Computed values

MS-PBEl predicts that Cu₂CdSiSe₂Te₂ (C2) has an average electron effective mass of 0.08 m₀.
DFT-HSE06 predicts that La₂YIn₃S₆ (C2/m) has an average electron effective mass of 0.72 m₀.
DFT-PBEsol gives strontium orthostannate (P2₁/c) (uniaxially strained by +0.8% along [010]) an average electron effective mass of 0.38 m₀.
DFT-PBEsol gives Sr₂S₃ (P-1) an average electron effective mass of 0.42 m₀.
r2SCAN+D3(BJ) gives carbon diselenide (P4₂/mnm) (remark: doubtful) an average electron effective mass of 1.07 m₀.
HSE06+D3 predicts that C4H7N3Te2 (P21/c) (remark: doubtful: the cells may differ in a second way, such as a distortion that only some of them made, so their differences needn't come from the stated change) has an average electron effective mass of 0.35 m₀.
DFT-PBEsol gives AgGa₄AlSe₈ (P-42m) (in the AgIn₄AlSe₈ lattice) (remark: doubtful: the gap is so narrow that the bands may be inverted) an average electron effective mass of 0.11 m₀.
DFT-PBEsol gives Sc₂SSe₂ (Immm) an average electron effective mass of 0.42 m₀.
mTASK predicts that Au₃NbS₃Se (R3m) (in the Ag₃NbS₃Se lattice) has an average electron effective mass of 0.27 m₀.
optB88-vdW gives CsZnP (P-6m2) an average electron effective mass of 0.14 m₀.
DFT-r2SCAN predicts that Li₂SrCrO₄ (I-42m) has an average electron effective mass of 2.30 m₀.
DFT-PBEsol gives ordered Hg₀.₂₅Zn₀.₇₅Se (I-42m) an average electron effective mass of 0.05 m₀.
DFT-r2SCAN gives Cu₂CaGeTe₄ (I-42m) an average electron effective mass of 0.52 m₀.
r2SCAN+D3(BJ)-ATM gives CIn₄Cl₆O (R3m) (P = 1 GPa) (remark: doubtful) an average electron effective mass of 0.54 m₀.
optB88-vdW predicts that COTe (R3m) (ε = +2% along [11-20], all other strain components zero) (remark: doubtful) has an average electron effective mass of 1.04 m₀.
DFT-r2SCAN predicts that Be₂BO₃H (R-3c) has an average electron effective mass of 1.29 m₀.
GLLB-SC predicts that AsS₂ (C2/m) (uniaxially strained by +2% along [010]) has an average electron effective mass of 0.60 m₀.
r2SCAN+D3(BJ) predicts that C10H6F6N2O2 (P-1) (remark: doubtful) has an average electron effective mass of 2.41 m₀.
mBJ gives MgSc2SiSe6 (R-3) (remark: doubtful) an average electron effective mass of 0.96 m₀.
r2SCAN+D3(BJ) predicts that Al6GaP4As3 (R3m) has an average electron effective mass of 0.34 m₀.
TASK predicts that Ca₃YNP₂ (Immm) (in the Ca₃LaNP₂ lattice) has an average electron effective mass of 0.37 m₀.
r2SCAN+D4 gives carbon dioxide (Pbcn) (P = 2 GPa) an average electron effective mass of 0.72 m₀.
TASK gives Cs₂TlAlCl₆ (Fm-3m) an average electron effective mass of 0.49 m₀.
DFT-PBEsol predicts that a free-standing 2D crystal of cadmium(II) bromide has an average electron effective mass of 0.35 m₀.
DFT-r2SCAN predicts that Mg₅HgS₄Te₂ (P3m1) has an average electron effective mass of 0.24 m₀.
HSE06+D3 gives beta-acetonitrile (methyl cyanide) (P = 1 GPa) an average electron effective mass of 1.11 m₀.
WC predicts that Ca₂HgO₃ (P-3m1) has an average electron effective mass of 0.35 m₀.
r2SCAN+D3(BJ) gives SnTeS₄ (P2/m) (+3% shear, axes [100] and [010]) an average electron effective mass of 0.43 m₀.
DFT-r2SCAN predicts that GaAl₅P₄As₂ (Cm) (+2% equibiaxial strain in (001)) has an average electron effective mass of 0.27 m₀.
DFT (LDA) predicts that Pd₂SiS₆ (C2/m) (remark: doubtful) has an average electron effective mass of 0.75 m₀.
vdW-DF2 gives NaLiSn2Cl6 (R3) an average electron effective mass of 1.40 m₀.
DFT-HSE06 predicts that chalcopyrite copper aluminum sulfide (under biaxial strain of +1% in the (001) plane, other dimensions fixed) has an average electron effective mass of 0.23 m₀. In experiments on unstrained CuAlS2 (I-42d), the electron mass is 0.12 m_e (single crystal, exciton reflectivity analysis).